At the r2SCAN level, Ag replacing Cu (site 1 of 2) in Sr-Cu compound SrCu3 in R-3m (site fraction 1/24) shows a unit cell dimension a of 4.207 Å, a unit-cell parameter c of 15.71 Å, a mean dopant–neighbour distance over the 6 closest atoms of 2.539 Å and a lattice volume change on a per-atom basis of 1.314 %.

According to r2SCAN, Cs4Ag2PBi in Amm2 has a unit cell dimension a of 6.809 Å, a unit cell dimension b of 11.47 Å and a unit-cell parameter c of 8.180 Å.

At the r2SCAN level, Sn substituting for Al in RhGa4Al in I4/mcm (1 in 4) (remark: doubtful: the k-mesh, or the interpolation on it, may be too coarse) shows a unit cell dimension a of 6.390 Å, a unit-cell parameter c of 9.925 Å and a mean dopant–neighbour distance over the 2 closest atoms of 2.572 Å.

According to r2SCAN, RuNi3Si4 in R3 has a unit cell dimension a of 6.356 Å and a unit-cell parameter c of 7.905 Å.

According to r2SCAN, the Hf-Nb-Sn compound Hf6NbSn2 in P31m has a unit cell dimension a of 7.656 Å and a unit-cell parameter c of 3.884 Å.

At the r2SCAN level, O replacing N (next to 4 Sc and 2 Y) in ordered YSc1.5In0.5N3 in P2/m (site fraction 1/12) shows a unit cell dimension a of 5.716 Å, a unit cell dimension b of 3.310 Å, a unit-cell parameter c of 8.036 Å, a mean dopant–neighbour distance over the 6 closest atoms of 2.380 Å and a lattice volume change on a per-atom basis of -0.355 %.

At the r2SCAN level, ordered AlAs0.2Sb0.8 in I-4 shows a unit cell dimension a of 9.603 Å and a unit-cell parameter c of 6.076 Å.

According to r2SCAN, HfZrN2O in I4mm has a unit cell dimension a of 4.002 Å and a unit-cell parameter c of 10.96 Å.

At the r2SCAN level, Mg replacing In (next to 4 P) in ordered In0.625Ga0.375P0.75Sb0.25 in Fmm2 (site fraction 1/10) shows a unit cell dimension a of 8.301 Å, a unit cell dimension b of 16.63 Å, a unit-cell parameter c of 11.84 Å, a mean dopant–neighbour distance over the 4 closest atoms of 2.556 Å and a lattice volume change on a per-atom basis of -0.104 %.

According to HSE06, S replacing Br (site 2 of 2) in scandium thallium indium bromide ScTl2InBr6 in R3 (site fraction 1/18) has a unit cell dimension a of 7.886 Å, a unit-cell parameter c of 20.11 Å and a lattice volume change on a per-atom basis of -4.093 %.

According to r2SCAN, Ta replacing Mo (8-fold site) in Nb-W-Mo compound Nb3WMo4 in P4/mmm (12.5% Ta doping) has a unit cell dimension a of 3.207 Å, a unit-cell parameter c of 12.90 Å, a mean dopant–neighbour distance over the 8 closest atoms of 2.811 Å and a lattice volume change on a per-atom basis of 0.838 %.

According to r2SCAN, the Ag-Au-Sn compound Ag2Au6Sn in Immm (remark: doubtful: the k-mesh, or the interpolation on it, may be too coarse) has a unit cell dimension a of 4.042 Å, a unit cell dimension b of 8.913 Å and a unit-cell parameter c of 9.039 Å.

According to r2SCAN, Sc substituting for Ti (14-fold site) in Ti10Sn7 in P-31m (1 in 20) has a unit cell dimension a of 8.222 Å, a unit-cell parameter c of 5.606 Å, a mean dopant–neighbour distance over the 14 closest atoms of 3.096 Å and a lattice volume change on a per-atom basis of 1.085 %.

At the r2SCAN level, P replacing N (next to 2 Ga, 3 Sc and 1 Y) in yttrium scandium gallium nitride Y3Sc2GaN6 in Cm (site fraction 1/18) shows a unit cell dimension a of 14.99 Å, a unit cell dimension b of 3.349 Å, a unit-cell parameter c of 6.642 Å, a mean dopant–neighbour distance over the 6 closest atoms of 2.645 Å and a lattice volume change on a per-atom basis of 2.546 %.

At the r2SCAN level, Sc substituting for Zn in ZnTe in F-43m (1 in 16) shows a unit cell dimension a of 6.153 Å, a mean dopant–neighbour distance over the 4 closest atoms of 2.825 Å and a lattice volume change on a per-atom basis of 1.909 %.

According to r2SCAN, Ga substituting for B in CaB2SiO6 in R-3 (25% Ga) has a unit cell dimension a of 4.730 Å, a unit-cell parameter c of 15.53 Å, a mean dopant–neighbour distance over the 3 closest atoms of 1.817 Å and a lattice volume change on a per-atom basis of 6.071 %.

At the r2SCAN level, Y replacing Ba in barium iridium oxide Ba2Ir3O9 in I23 (site fraction 1/4) shows a unit cell dimension a of 9.389 Å, a mean dopant–neighbour distance over the 9 closest atoms of 2.654 Å and a lattice volume change on a per-atom basis of -2.820 %.

At the HSE06 level, Sc replacing Mo in wolframite-type MgMoO4 in P2/c (site fraction 1/4) shows a unit cell dimension a of 4.687 Å, a unit cell dimension b of 5.756 Å, a unit-cell parameter c of 5.026 Å, a mean dopant–neighbour distance over the 4 closest atoms of 2.057 Å and a lattice volume change on a per-atom basis of 4.046 %.

At the PBEsol level, Zn replacing Mg (5-fold site) in magnesium silicide Mg5Si3 in I4/mcm (site fraction 1/40) shows a unit cell dimension a of 6.737 Å, a unit-cell parameter c of 13.45 Å and a lattice volume change on a per-atom basis of -0.263 %.

According to r2SCAN, Ca3Mg3Pd5AuGa6 in P31m (middle pair) has a unit cell dimension a of 7.593 Å, a unit-cell parameter c of 13.86 Å and a minimum Au–Au separation of 4.384 Å.

According to r2SCAN, Ge3Si in Pm has a unit cell dimension a of 6.856 Å, a unit cell dimension b of 3.959 Å and a unit-cell parameter c of 12.98 Å.

At the PBEsol level, Cd substituting for Cu (site 2 of 2) in Co7Ag5Cu2 in P3m1 (25% Cd) shows a unit cell dimension a of 2.654 Å, a unit-cell parameter c of 30.32 Å, a mean dopant–neighbour distance over the 12 closest atoms of 2.788 Å and a lattice volume change on a per-atom basis of 2.058 %.

At the r2SCAN level, the Mg-La-Co compound Mg3La2Co2 in C2/m shows a unit cell dimension a of 10.13 Å, a unit cell dimension b of 4.410 Å, a unit-cell parameter c of 7.291 Å, a density of 4.826 g/cm³, a mean nearest-neighbour distance of 2.710 Å and a ∠(a, c) of the conventional cell of 98.10 deg.

At the r2SCAN level, the potassium calcium hafnium selenide K2CaHfSe4 in P2/m shows a unit cell dimension a of 7.210 Å, a unit cell dimension b of 4.075 Å and a unit-cell parameter c of 7.904 Å.

According to r2SCAN, ordered Hf0.5Zr0.5Pd2In in P-6m2 has a unit cell dimension a of 4.485 Å and a unit-cell parameter c of 8.474 Å.

At the r2SCAN level, Ag replacing vanadium (6-fold site) in vanadium boride V3B2 in P4/mbm (site fraction 1/18) shows a unit cell dimension a of 5.717 Å, a unit-cell parameter c of 3.043 Å, a mean dopant–neighbour distance over the 6 closest atoms of 2.369 Å and a lattice volume change on a per-atom basis of 1.800 %.

According to r2SCAN, Cl replacing F in magnesium vanadium fluoride MgVF6 in R-3 (site fraction 1/24) has a unit cell dimension a of 5.160 Å, a unit-cell parameter c of 13.47 Å, a mean dopant–neighbour distance over the 2 closest atoms of 2.315 Å and a lattice volume change on a per-atom basis of 3.688 %.

Experimentally, PdSe (P42/m) has a = 6.73, c = 6.91 Å (B34) and a density of 7.8 g/cm³. At the r2SCAN level, the palladium selenide PdSe in P4_2/m shows a unit cell dimension a of 6.790 Å, a unit-cell parameter c of 6.960 Å, a density of 7.676 g/cm³, a mean nearest-neighbour distance of 2.452 Å and a mean separation ⟨d⟩ between selenium and its 4 closest neighbors of 2.464 Å.

According to r2SCAN, the ruthenium copper oxide RuCu2O5 in C2/m has a unit cell dimension a of 9.478 Å, a unit cell dimension b of 6.417 Å and a unit-cell parameter c of 8.397 Å.

According to r2SCAN, O replacing P (next to 3 Hf and 3 Ti) in ordered Hf1.5Ti0.5BiP in P3m1 (12.5% O doping) has a unit cell dimension a of 3.765 Å, a unit-cell parameter c of 13.20 Å, a mean dopant–neighbour distance over the 6 closest atoms of 2.344 Å and a lattice volume change on a per-atom basis of -1.923 %.

According to r2SCAN, Te replacing Bi in Ca4NBiSe in Cmcm (site fraction 1/4) has a unit cell dimension a of 6.717 Å, a unit cell dimension b of 15.56 Å, a unit-cell parameter c of 6.738 Å, a mean dopant–neighbour distance over the 9 closest atoms of 3.337 Å and a lattice volume change on a per-atom basis of -0.236 %.

According to r2SCAN, the Sc-Pd-In compound Sc3Pd12In in P4/mmm has a unit cell dimension a of 3.980 Å and a unit-cell parameter c of 15.93 Å.